formula	symmetry	case	method	remark	result
In3Ga2Al3P8	Pm	neutral P vacancy (site 4 of 8), 32-atom cell	DD-PBE0	doubtful	theoretical widest gap near the Fermi level 0.690 eV; net spin moment of the cell 0.000 μB; largest spin moment on one atom 0.000 μB
TlCuHfS$_3$	Cmcm	(110) surface, 10.6 Å thick layer	HSE	-	theoretical band gap 2.0 eV
InSiO3	P-31m	(11-20) surface, 4.8 Å film	LDA	-	electron affinity 5.1 eV
HfZr$_4$Se$_{10}$	C2/m	neutral V$_{Se}$ center (site 3 of 5), simulation box of 30 atoms	HSE06+D3(BJ)	doubtful: the moment doesn't fit the electron count, so bands are partly filled on this k-mesh	theoretical widest gap near the Fermi level 0.709 eV; theoretical gap between filled and empty levels 0.000 eV; net spin moment of the cell 0.500 μB; largest spin moment on one atom 0.304 μB
Ba2CdB2O6	-	(100) film, about 8 Å thick, with Sr for the outermost Ba	HSE	-	theoretical smallest direct gap 4.213 eV
AuPd$_4$Sn	Pm	-	HSE	-	density of states within about 0.4 eV of the Fermi level 0.323 states/eV per atom
AuAg$_2$Sn$_4$	C2/m	-	SevenNet-0 (machine-learned potential)	doubtful: it relaxed to a cell whose proportions differ from the given one's by over 8%	shear modulus (Hill average) 6.02 GPa; Young's modulus (Hill average) 17.48 GPa; Poisson's ratio (Hill average) 0.453; longitudinal speed of sound in a polycrystal 2.813 km/s; transverse speed of sound in a polycrystal 0.829 km/s; elastic Debye temperature 97.45 K
Sc4Ni5Zn	P4/mmm	neutral Zn vacancy, 40-atom cell	r²SCAN	-	density of states within about 0.4 eV of the Fermi level 0.623 states/eV per atom
ZnGeO$_3$	Ibam	-	r²SCAN	-	electron effective mass 0.33 m_e
Hf$_5$S$_5$Se$_3$Te$_2$	Cm	-	r2SCAN+D3(BJ)	-	lattice constant a 23.00 Å; lattice constant b 3.733 Å; lattice constant c 8.983 Å
Ta$_2$CN	P$\bar{6}$m2	P$_{C}$ center, sublattice concentration 1/8	MS-B86bl	doubtful: it includes the strain energy of another functional's geometry	substitution energy 0.4 eV
Zr$_2$CoSi	Pmc2$_1$	-	GGA-PBEsol	-	formation energy -0.7 eV/atom